Calculated properties

trigonal AgAuCu$_{3}$In (P3m1) / OFR2 / density of electronic states g(E) within roughly 0.4 eV on either side of the Fermi level 0.299 states/eV per atom
orthorhombic LaRuC$_{2}$ (Amm2) / r²SCAN+rVV10 (remark: doubtful: it includes the strain energy of another functional's geometry) / formation energy from the elements -0.30 eV atom⁻¹
orthorhombic LuSe$_{5}$ (Cmcm), at 1.5 GPa / vdW-DF-C09 / density of electronic states g(E) within roughly 0.4 eV on either side of the Fermi level 0.478 states/eV per atom
monoclinic InAl$_{3}$STe$_{5}$ (Cm), at 3 GPa / rVV10 (remark: doubtful) / electron effective mass 0.23 m_0
triclinic C$_{4}$H$_{8}$N$_{2}$O$_{2}$Se (P-1) / r²SCAN+D3(BJ) (remark: doubtful: the cell may not be fully relaxed) / electron effective mass 3.65 m_0
tetragonal VSn$_{2}$ (I4/mcm) / DFT-r2SCAN / formation energy from the elements 0.00 eV atom⁻¹
hexagonal Bi$_{2}$CN$_{2}$O$_{2}$ (P6$_{3}$/mmc) / MACE-MPA-0 (machine-learned potential) / lowest ω$_{opt}$(Γ) (< 0 if imaginary) 21.32 cm⁻¹
Zr3TiSb4 (P3m1) / DFT-r2SCAN / formation energy from the elements -0.73 eV atom⁻¹